Simulation summary

Mo1 Ni6 Si6(10-11) surface (P6/mmm), 3.7 Å thick film / GGA-PBE / DOS near EF (about ±0.2 eV) 0.600 states/eV per atom
Ru2 Ta1 Ti1(110) surface (P4/mmm), 6.5 Å thick film / GGA-PBE (remark: doubtful) / DOS near EF (about ±0.2 eV) 0.750 states/eV per atom
Cd1 Ti1(100) surface (P4/nmm), 7.2 Å thick film / r²SCAN / DOS near EF (about ±0.2 eV) 1.186 states/eV per atom
InLiO (P4/mmm), (110) surface, 6.2 Å film / WC / DOS near EF (about ±0.2 eV) 0.169 states/eV per atom
Bi1 Ga1 In1 Sb1 (R3m) / PBE+D3(BJ) / DOS near EF (about ±0.2 eV) 0.092 states/eV per atom
Al1 Co1 Ni1(110) surface (F-43m), 3.9 Å thick film / LDA / DOS near EF (about ±0.2 eV) 1.316 states/eV per atom / spin polarisation of the electronic states near the Fermi level -62.77 % / highest spin moment of any atom 1.402 μB
TiSb2, (101) film, about 11 Å thick / r²SCAN / DOS near EF (about ±0.2 eV) 0.555 states/eV per atom
ordered Hf0.5Zr0.5C(11-20) surface (R-3m), 4.9 Å thick film / GGA-PBEsol / DOS near EF (about ±0.2 eV) 0.485 states/eV per atom
PdAl, (001) film, about 7 Å thick, with Ge for the outermost Al / GGA-PBEsol / DOS near EF (about ±0.2 eV) 0.332 states/eV per atom
Ru2 Ta1 V1(110) surface (P4/mmm), 6.2 Å thick film / GGA-PBE / DOS near EF (about ±0.2 eV) 1.039 states/eV per atom
ordered W0.5Mo0.5Ge, (10-10) slab, ≈8-Å-thick layer / GGA-PBEsol / DOS near EF (about ±0.2 eV) 0.719 states/eV per atom
HfSi, (100) film, about 14 Å thick, with Sc for the outermost Hf / optB88-vdW / DOS near EF (about ±0.2 eV) 0.489 states/eV per atom